Simulation summary

tetragonal PbSrZr$_2$O$_6$ (P4/mmm) by BLYP => volume 15.0 Å³ per atom
tetragonal Si$_2$CGe (P-4m2), [100] axis strained uniaxially by -1% by PET-MAD-S 1.6 (machine-learned potential) => volume 14.9 Å³ per atom